Simulation summary

We ran r²SCAN shifted to the HSE06 gap on InSnF4 [P-1] and found that its long-wavelength index of refraction is 1.85, its high-frequency relative permittivity is 3.41, its n(589 nm) is 1.94, its long-wavelength birefringence is 0.095, its birefringence at a wavelength of 589 nm is 0.145 and its Abbe number (νd) is 11.
When Cu2WO5 [C2/m] is calculated with r²SCAN shifted to the HSE06 gap, the long-wavelength index of refraction is 2.04, the high-frequency relative permittivity is 4.14, the n(589 nm) is 2.11, the long-wavelength birefringence is 0.061, the birefringence at a wavelength of 589 nm is 0.070 and the Abbe number (νd) is 16.
When Fr2MnPo2 [Ibam] is calculated with r²SCAN+rVV10 shifted to the HSE06 gap, the long-wavelength index of refraction is 2.31, the high-frequency relative permittivity is 5.32, the n(589 nm) is 2.60, the long-wavelength birefringence is 0.133, the birefringence at a wavelength of 589 nm is 0.179 and the photon energy at which the direct absorption coefficient reaches 1 μm⁻¹ is 2.23 eV.
When C16H10O2S [P-1] is calculated with r²SCAN+rVV10 shifted to the HSE06 gap, the long-wavelength index of refraction is 1.98, the high-frequency relative permittivity is 3.91, the n(589 nm) is 2.21, the long-wavelength birefringence is 0.488, the birefringence at a wavelength of 589 nm is 0.840 and the photon energy at which the direct absorption coefficient reaches 1 μm⁻¹ is 2.42 eV.
We ran r²SCAN+rVV10 shifted to the HSE06 gap on C14H16CdN2O6 [P21/c] and found that its long-wavelength index of refraction is 1.70, its high-frequency relative permittivity is 2.89, its n(589 nm) is 1.73, its long-wavelength birefringence is 0.177, its birefringence at a wavelength of 589 nm is 0.198 and its Abbe number (νd) is 32.
When NaMg2NpO6 [R3] is calculated with r²SCAN shifted to the HSE06 gap + spin-orbit coupling, the long-wavelength index of refraction is 2.01, the high-frequency relative permittivity is 4.04, the n(589 nm) is 2.09, the long-wavelength birefringence is 0.034, the birefringence at a wavelength of 589 nm is 0.049 and the Abbe number (νd) is 12.
We ran r²SCAN+rVV10 shifted to the HSE06 gap on C5H11CuN3O3 [P-1] and found that its long-wavelength index of refraction is 1.65, its high-frequency relative permittivity is 2.73, its n(589 nm) is 1.68, its long-wavelength birefringence is 0.268, its birefringence at a wavelength of 589 nm is 0.297 and its Abbe number (νd) is 37.
When CoAl2S4 [Fd-3m] is calculated with r²SCAN shifted to the HSE06 gap, the long-wavelength index of refraction is 2.46, the high-frequency relative permittivity is 6.03, the n(589 nm) is 2.60, the photon energy at which the direct absorption coefficient reaches 1 μm⁻¹ is 2.89 eV, the theoretical E_onset − Eg is 0.52 eV and the photon energy at which the direct absorption coefficient reaches 10 μm⁻¹ is 3.11 eV.
We ran r²SCAN shifted to the HSE06 gap on BaAl2GeO6 [C2/c] and found that its long-wavelength index of refraction is 1.68, its high-frequency relative permittivity is 2.82, its n(589 nm) is 1.70, its long-wavelength birefringence is 0.042, its birefringence at a wavelength of 589 nm is 0.043 and its Abbe number (νd) is 58.
When AcI2F [R3m] is calculated with r²SCAN shifted to the HSE06 gap + spin-orbit coupling, the long-wavelength index of refraction is 2.00, the high-frequency relative permittivity is 4.01, the n(589 nm) is 2.06, the long-wavelength birefringence is 0.055, the birefringence at a wavelength of 589 nm is 0.061 and the Abbe number (νd) is 24.
When Gd3ScO6 [R-3] is calculated with r²SCAN shifted to the HSE06 gap, the long-wavelength index of refraction is 1.96, the high-frequency relative permittivity is 3.84, the n(589 nm) is 1.99, the long-wavelength birefringence is 0.011, the birefringence at a wavelength of 589 nm is 0.011 and the Abbe number (νd) is 43.
When NaAc2US6 [R3] is calculated with r²SCAN+rVV10 shifted to the HSE06 gap, the long-wavelength index of refraction is 2.28, the high-frequency relative permittivity is 5.22, the n(589 nm) is 2.39, the long-wavelength birefringence is 0.039, the birefringence at a wavelength of 589 nm is 0.041 and the Abbe number (νd) is 16.
When C19H16N2O2S [P-1] is calculated with r²SCAN+rVV10 shifted to the HSE06 gap, the long-wavelength index of refraction is 1.89, the high-frequency relative permittivity is 3.59, the n(589 nm) is 2.00, the long-wavelength birefringence is 0.560, the birefringence at a wavelength of 589 nm is 0.705 and the Abbe number (νd) is 8.2.
When Ra2GdMoO6 [I4/mmm] is calculated with r²SCAN+U shifted to the HSE06 gap, the long-wavelength index of refraction is 2.22, the high-frequency relative permittivity is 4.93, the n(589 nm) is 2.32, the long-wavelength birefringence is 0.054, the birefringence at a wavelength of 589 nm is 0.049 and the photon energy at which the direct absorption coefficient reaches 1 μm⁻¹ is 2.98 eV.
When C13H10Cl2N2O [C2/c] is calculated with r²SCAN+rVV10 shifted to the HSE06 gap, the long-wavelength index of refraction is 1.81, the high-frequency relative permittivity is 3.28, the n(589 nm) is 1.86, the long-wavelength birefringence is 0.341, the birefringence at a wavelength of 589 nm is 0.390 and the Abbe number (νd) is 21.
We ran r²SCAN shifted to the HSE06 gap on Zn2NCl [I-42d] and found that its long-wavelength index of refraction is 2.07, its high-frequency relative permittivity is 4.29, its n(589 nm) is 2.14, its long-wavelength birefringence is 0.048, its birefringence at a wavelength of 589 nm is 0.059 and its Abbe number (νd) is 20.